Computed values

Compound; Space group; System; Method; Remark; Result
Cu2WSe4; I-42m; -; a photodiode's simulation (drift-diffusion, with HSE06's gap and carriers and r²SCAN+rVV10's spectrum); for evenly absorbed light, since the calculation absorbs none; "photodiode 3 dB bandwidth 13.61 GHz; photocurrent density at saturation 4279.9 A/cm²"
BiMgO3; R3; -; a photodiode's simulation (drift-diffusion, with HSE06's gap and AMSET on r²SCAN's bands); -; "photodiode 3 dB bandwidth 0.60 GHz; efficiency-bandwidth product 0.01 GHz; photocurrent density at saturation 218.1 A/cm²; QE at 355 nm 1 %"
orthorhombic ZnSnN2; Pna21; wavelength: 248, thickness: 2000, diameter: 80, bias: 5, gap: HSE06, bands: hse06; a photodiode's simulation (drift-diffusion, with HSE06's gap and carriers and r²SCAN's spectrum); -; "photodiode 3 dB bandwidth 10.79 GHz; QE at 248 nm 100 %; efficiency-bandwidth product 10.79 GHz; photocurrent density at saturation 1329.7 A/cm²"
monoclinic Hg₃ZrTe₂Cl₆; P2₁/c; -; a photodiode's simulation (drift-diffusion, with HSE06's gap and AMSET on r²SCAN's bands); -; "photodiode 3 dB bandwidth 0.75 GHz; efficiency-bandwidth product 0.75 GHz; photocurrent density at saturation 94.8 A/cm²; QE at 266 nm 100 %"
monoclinic BaSrMgO₃; C2/c; wavelength: 213, thickness: 1200, diameter: 40, bias: 3, gap: HSE06, bands: semilocal; a photodiode's simulation (drift-diffusion, with HSE06's gap and AMSET on r²SCAN's bands); -; "photodiode 3 dB bandwidth 6.80 GHz; QE at 213 nm 100 %; efficiency-bandwidth product 6.80 GHz; photocurrent density at saturation 1415.2 A/cm²"
KSbP2Se6; P21; -; a photodiode's simulation (drift-diffusion, with HSE06's gap and AMSET on r²SCAN's bands); -; "photodiode 3 dB bandwidth 0.17 GHz; efficiency-bandwidth product 0.17 GHz; photocurrent density at saturation 13.8 A/cm²; QE at 355 nm 100 %"
Rb2GeS3; C2/m; -; a photodiode's simulation (drift-diffusion, with HSE06's gap and AMSET on r²SCAN's bands); -; "photodiode 3 dB bandwidth 0.12 GHz; efficiency-bandwidth product 0.00 GHz; photocurrent density at saturation 22.3 A/cm²; QE at 355 nm 0.00 %"
monoclinic Sr₂LaSbO₆; P2₁/c; -; a photodiode's simulation (drift-diffusion, with HSE06's gap and AMSET on r²SCAN's bands); -; "photodiode 3 dB bandwidth 5.43 GHz; efficiency-bandwidth product 5.42 GHz; photocurrent density at saturation 1737.9 A/cm²; QE at 193 nm 100 %"
orthorhombic BaSr₂O₃; Immm; wavelength: 248, thickness: 2000, diameter: 80, bias: 5, gap: HSE06, bands: semilocal; a photodiode's simulation (drift-diffusion, with HSE06's gap and AMSET on r²SCAN's bands); -; "photodiode 3 dB bandwidth 2.20 GHz; QE at 248 nm 100 %; efficiency-bandwidth product 2.20 GHz; photocurrent density at saturation 432.8 A/cm²"
orthorhombic Cs₂Se₃; Cmc2₁; wavelength: 670, thickness: 2000, diameter: 20, bias: 3, gap: HSE06, bands: semilocal, shift: 0.5; a photodiode's simulation (drift-diffusion from r²SCAN+rVV10 and HSE06, with an input set by hand); for evenly absorbed light, since the calculation absorbs none; "photodiode 3 dB bandwidth 0.07 GHz; photocurrent density at saturation 7.1 A/cm²"
monoclinic calcium tellurite; P2₁; -; a photodiode's simulation (drift-diffusion, with HSE06's gap and AMSET on r²SCAN's bands); -; "photodiode 3 dB bandwidth 0.26 GHz; efficiency-bandwidth product 0.13 GHz; photocurrent density at saturation 110.5 A/cm²; QE at 266 nm 50 %"
BiInSe3; R3m; -; a photodiode's simulation (drift-diffusion, with HSE06's gap and carriers and r²SCAN+rVV10's spectrum); -; "photodiode 3 dB bandwidth 3.99 GHz; efficiency-bandwidth product 3.98 GHz; photocurrent density at saturation 869.3 A/cm²; QE at 850 nm 100 %"
monoclinic ordered AgIn₀.₅Ga₀.₅O₂; C2/m; wavelength: 355, thickness: 2000, diameter: 80, bias: 5, gap: HSE06, bands: semilocal; a photodiode's simulation (drift-diffusion, with HSE06's gap and AMSET on r²SCAN's bands); -; "photodiode 3 dB bandwidth 4.21 GHz; QE at 355 nm 89 %; efficiency-bandwidth product 3.74 GHz; photocurrent density at saturation 520.6 A/cm²"
calcite-type ScBO3; R-3c; wavelength: 150, thickness: 2000, diameter: 50, bias: 3, gap: HSE06, bands: semilocal; a photodiode's simulation (drift-diffusion, with HSE06's gap and AMSET on r²SCAN's bands); -; "photodiode 3 dB bandwidth 1.24 GHz; QE at 150 nm 100 %; efficiency-bandwidth product 1.24 GHz; photocurrent density at saturation 132.2 A/cm²"
orthorhombic BiSbSe₃; Pnma; -; a photodiode's simulation (drift-diffusion, with HSE06's gap and carriers and r²SCAN's spectrum); -; "photodiode 3 dB bandwidth 1.87 GHz; efficiency-bandwidth product 1.74 GHz; photocurrent density at saturation 1262.8 A/cm²; QE at 980 nm 93 %"
cubic silver tetracyanoborate; P4̄3m; -; a photodiode's simulation (drift-diffusion, with HSE06's gap and AMSET on r²SCAN's bands); -; "photodiode 3 dB bandwidth 0.07 GHz; efficiency-bandwidth product 0.07 GHz; photocurrent density at saturation 1.74 A/cm²; QE at 193 nm 100 %"
CaAl2O4; Fd-3m; -; a photodiode's simulation (drift-diffusion, with HSE06's gap and AMSET on r²SCAN's bands); for evenly absorbed light, since the calculation absorbs none; "photodiode 3 dB bandwidth 0.86 GHz; photocurrent density at saturation 196.2 A/cm²"
tetragonal CsMg₄Sb₂P; P4/mmm; wavelength: 355, thickness: 2000, diameter: 80, bias: 5, gap: HSE06, bands: semilocal, electron mobility: 200; a photodiode's simulation (drift-diffusion from r²SCAN+rVV10 and HSE06, with an input set by hand); with an input set by hand; "photodiode 3 dB bandwidth 6.21 GHz; QE at 355 nm 100 %; efficiency-bandwidth product 6.21 GHz; photocurrent density at saturation 440.1 A/cm²"
tetragonal AgCu₂NbSe₄; P4̄2m; -; a photodiode's simulation (drift-diffusion, with HSE06's gap and AMSET on r²SCAN's bands); -; "photodiode 3 dB bandwidth 6.24 GHz; efficiency-bandwidth product 6.24 GHz; photocurrent density at saturation 280.8 A/cm²; QE at 355 nm 100 %"
orthorhombic Bi₂GeO₅; Cmc2₁; -; a photodiode's simulation (drift-diffusion, with HSE06's gap and AMSET on r²SCAN's bands); -; "photodiode 3 dB bandwidth 1.20 GHz; efficiency-bandwidth product 1.20 GHz; photocurrent density at saturation 211.5 A/cm²; QE at 193 nm 100 %"
monoclinic K₂Sn₂S₅; C2/c; -; a photodiode's simulation (drift-diffusion, with HSE06's gap and AMSET on r²SCAN's bands); -; "photodiode 3 dB bandwidth 1.45 GHz; efficiency-bandwidth product 1.45 GHz; photocurrent density at saturation 94.5 A/cm²; QE at 355 nm 100 %"
high-temperature clinoenstatite (MgSiO3); C2/c; -; a photodiode's simulation (drift-diffusion, with HSE06's gap and AMSET on r²SCAN's bands); for evenly absorbed light, since the calculation absorbs none; "photodiode 3 dB bandwidth 0.62 GHz; photocurrent density at saturation 123.3 A/cm²"
tetragonal RbNaSnTe₅; I4/mcm; -; a photodiode's simulation (drift-diffusion, with HSE06's gap and carriers and r²SCAN+rVV10's spectrum); -; "photodiode 3 dB bandwidth 16.49 GHz; efficiency-bandwidth product 16.49 GHz; photocurrent density at saturation 18170.0 A/cm²; QE at 940 nm 100 %"
α-trizinc divanadate; -; -; a photodiode's simulation (drift-diffusion, with HSE06's gap and AMSET on r²SCAN's bands); -; "photodiode 3 dB bandwidth 0.65 GHz; efficiency-bandwidth product 0.65 GHz; photocurrent density at saturation 72.9 A/cm²; QE at 248 nm 100 %"
alpha-gallium(III) arsenate; -; wavelength: 193, thickness: 1000, diameter: 30, bias: 2, gap: G0W0, bands: semilocal; a photodiode's simulation (drift-diffusion, with G0W0's gap and AMSET on r²SCAN's bands); for evenly absorbed light, since the calculation absorbs none; "photodiode 3 dB bandwidth 0.57 GHz; photocurrent density at saturation 160.6 A/cm²"
hexagonal Li₈GeO₆; P6₃cm; wavelength: 193, thickness: 2000, diameter: 50, bias: 3, gap: HSE06, bands: semilocal, shift: 0.75; a photodiode's simulation (drift-diffusion from r²SCAN and HSE06, with an input set by hand); with an input set by hand; "photodiode 3 dB bandwidth 2.90 GHz; QE at 193 nm 97 %; efficiency-bandwidth product 2.80 GHz; photocurrent density at saturation 183.0 A/cm²"
SrSCl; Immm; -; a photodiode's simulation (drift-diffusion, with HSE06's gap and AMSET on r²SCAN's bands); -; "photodiode 3 dB bandwidth 0.27 GHz; efficiency-bandwidth product 0.01 GHz; photocurrent density at saturation 33.3 A/cm²; QE at 355 nm 3 %"
monoclinic Mg₂ZnTe₃; Cc; wavelength: 355, thickness: 2000, diameter: 80, bias: 5, gap: HSE06, bands: semilocal, hole mobility: 270, shift: 0.58; a photodiode's simulation (drift-diffusion from r²SCAN+rVV10 and HSE06, with an input set by hand); with an input set by hand; "photodiode 3 dB bandwidth 11.14 GHz; QE at 355 nm 100 %; efficiency-bandwidth product 11.11 GHz; photocurrent density at saturation 827.2 A/cm²"
Th2O(PO4)2; Cmce; -; a photodiode's simulation (drift-diffusion, with HSE06's gap and AMSET on r²SCAN's bands); for evenly absorbed light, since the calculation absorbs none; "photodiode 3 dB bandwidth 0.15 GHz; photocurrent density at saturation 52.0 A/cm²"
tetragonal Ba₄Hf₃O₁₀; I4/mmm; wavelength: 355, thickness: 2000, diameter: 50, bias: 3, gap: HSE06, bands: hse06; a photodiode's simulation (drift-diffusion, with HSE06's gap and carriers and r²SCAN's spectrum); for evenly absorbed light, since the calculation absorbs none; "photodiode 3 dB bandwidth 0.68 GHz; photocurrent density at saturation 450.0 A/cm²"
tetragonal LiBa₄CuO₄(CO₃)₂; I4̄2m; wavelength: 170, thickness: 2000, diameter: 50, bias: 3, gap: HSE06, bands: semilocal; a photodiode's simulation (drift-diffusion, with HSE06's gap and AMSET on r²SCAN's bands); -; "photodiode 3 dB bandwidth 0.16 GHz; QE at 170 nm 100 %; efficiency-bandwidth product 0.16 GHz; photocurrent density at saturation 15.3 A/cm²"
cubic bismuth orthogermanate; I4̄3d; -; a photodiode's simulation (drift-diffusion, with HSE06's gap and AMSET on r²SCAN's bands); -; "photodiode 3 dB bandwidth 0.98 GHz; efficiency-bandwidth product 0.98 GHz; photocurrent density at saturation 123.5 A/cm²; QE at 248 nm 100 %"